a ferroelectric o-phase (Pca21) Hf0.5Zr0.5O2 (001) layer between two grounded O-terminated RuO2 (100) contacts (8 cation planes thick, ordered alloy, rutile RuO2 strained to fit the film, abrupt single-domain model, polarization counted from cubic fluorite, with 1 O removed for each outermost cation at its top interface, polarized toward the top interface) was studied in PBEsol on r2SCAN+rVV10 geometries (remark: not checked against measurements; an electrode reconstructed; sensitive to spin in the reference capacitor; the reference film became distorted at an interface), where its shift in the top-electrode electron injection barrier, referenced to the stoichiometric interface equals 0.26 eV. Within LDA on r2SCAN+rVV10 geometries, a ferroelectric o-phase (Pca21) HfO2 (001) layer between two grounded Ti-terminated TiN (111) contacts (8 cation planes thick, rock-salt TiN strained to fit the film, abrupt single-domain model, polarization counted from cubic fluorite, with 1/2 O removed and 1/2 N added for each outermost cation at its top interface, polarized away from the top interface) (remark: not checked against measurements) is found to have a shift in the top-electrode electron injection barrier, referenced to the stoichiometric interface of 0.40 eV. Within PBEsol on r2SCAN+rVV10 geometries, a shorted capacitor of wurtzite Al0.67Sc0.33N (0001) between Ti-ended TiN(111) electrodes (8 cation planes thick, ordered alloy with zigzag chains of the rarer cation, rock-salt TiN strained to fit the film, abrupt single-domain model, with 1/3 H added for each outermost cation at its top interface, polarized toward the top interface) (remark: not checked against measurements; the electrode is strained by up to 5.6%) is found to have a shift in the top-electrode electron injection barrier, referenced to the stoichiometric interface of -0.27 eV. a shorted capacitor of wurtzite AlN (0001) between Pt(111) electrodes (8 cation planes thick, fcc Pt strained to fit the film, abrupt single-domain model, with 1 N removed and 1 O added for each outermost cation at its top interface, polarized away from the top interface) was studied in r2SCAN+rVV10 (remark: not checked against measurements; an electrode reconstructed; an electrode reconstructed in the reference capacitor), where its shift in the top-electrode electron injection barrier, referenced to the stoichiometric interface equals -0.70 eV. Within TASK on r2SCAN+rVV10 geometries, an MFM capacitor at V = 0 (film: Pca21 ZrO2 (001), both electrodes: Mo (110)) (8 cation planes thick, bcc Mo strained to fit the film, abrupt single-domain model, polarization counted from cubic fluorite, with 1/2 H added for each outermost cation at its top interface, polarized away from the top interface) (remark: not checked against measurements) is found to have a shift in the top-electrode electron injection barrier, referenced to the stoichiometric interface of 0.15 eV. a shorted capacitor of polar (Pca21) Hf0.5Zr0.5O2 (111) between Pt(111) electrodes (6 cation planes thick, ordered alloy, fcc Pt strained to fit the film, abrupt single-domain model, polarization counted from cubic fluorite, with Ta in place of all the outermost cations and 1/2 O added for each outermost cation at its top interface, polarized away from the top interface) was studied in r2SCAN+rVV10 (remark: not checked against measurements; an electrode reconstructed; an electrode reconstructed in the reference capacitor), where its shift in the top-electrode electron injection barrier, referenced to the stoichiometric interface equals -0.63 eV. a short-circuited Pt(111)/wurtzite Al0.67Sc0.33N(0001)/Pt(111) capacitor (8 cation planes thick, ordered alloy with zigzag chains of the rarer cation, fcc Pt strained to fit the film, abrupt single-domain model, with 1 N removed and 1 O added for each outermost cation at its top interface, polarized toward the top interface) was studied in PBEsol on r2SCAN+rVV10 geometries (remark: not checked against measurements; a band edge is near the Fermi level in r2SCAN+rVV10, so carriers may spill into the film), where its shift in the top-electrode electron injection barrier, referenced to the stoichiometric interface equals -2.10 eV. Within PBEsol on r2SCAN+rVV10 geometries, a RuAl(110)/Pca2_1-Hf0.5Zr0.5O2(001)/RuAl(110) heterostructure under short-circuit boundary conditions (thickness 8 cation planes, ordered alloy, CsCl-structured RuAl at the film's in-plane lattice, abrupt single-domain model, polarization from the cubic fluorite reference, 1/2 N per outermost cation added at the top interface, P pointing down, away from the top interface) (remark: not checked against measurements) is found to have a shift in the top-electrode electron injection barrier, referenced to the stoichiometric interface of 0.13 eV.